Calculated properties

rhombohedral AgCu₂Al (R3m, No. 160), pressurized to 6 GPa; LDA; electronic density of states near the Fermi level (within about 0.2 eV): 0.264 states/eV per atom
hexagonal MoVS₂Se₂ (P6̄m2, No. 187), biaxially strained by -0.75% in the (0001) plane; LDA; electronic density of states near the Fermi level (within about 0.2 eV): 0.511 states/eV per atom; spin polarisation of the electronic states near the Fermi level: -22.81 %; maximum atom-resolved spin moment: 0.415 μB
AuCuMg2Si2 (F222); PBEsol; calculated electronic band gap: 0.00 eV
rhombohedral ScAlBi₂ (R3̄m, No. 166); PET-OMAD-S (machine-learned potential); C44: 37.57 GPa; ν_VRH: 0.333; speed of sound (longitudinal, polycrystalline): 3.314 km/s; transverse sound velocity vt of the polycrystalline aggregate: 1.659 km/s; ΘD (elastic): 187.2 K
layered LiTiO₂; PBEsol; electronic density of states near the Fermi level (within about 0.2 eV): 0.395 states/eV per atom; Fermi velocity averaged over the Fermi surface: 3.872 10⁵ m/s
monoclinic TaNbC₂ (Cm, No. 8); r2SCAN+SOC; electronic density of states near the Fermi level (within about 0.4 eV): 0.315 states/eV per atom
orthorhombic HfNb₂N₃ (Immm, No. 71); r2SCAN+rVV10 (remark: doubtful: it includes the strain energy of another functional's geometry); formation energy from the elements: -1.47 eV atom⁻¹
trigonal InGa₃TeSe₃ (P3m1, No. 156), biaxially strained by -0.8% in the (0001) plane; PBE+D3(BJ); lattice constant a: 3.886 angstrom; lattice constant c: 16.39 angstrom; volumetric mass density: 5.332 g/cm3; mean distance to the closest neighbouring atom: 2.550 angstrom; minimum first-shell coordination distance d_min of Se: 2.508 angstrom; largest Se–ligand distance in the first coordination shell: 2.630 angstrom